Computed values

Q: What does r2SCAN+rVV10 give for the etch step Cl2(g) → Cl (on 1 Ge) + Cl (on 1 O) (Cl2 breaking its Cl-Cl bond) on clean rutile-type GeO2(110) (1.07 nm² cell) (remark: sensitive to the slab's thickness; charges from the smooth valence density)?
A: The Bader charge of the reacting Ge atom at the transition state is 2.45 e and the Bader charge of the reacting O atom at the transition state is -1.21 e.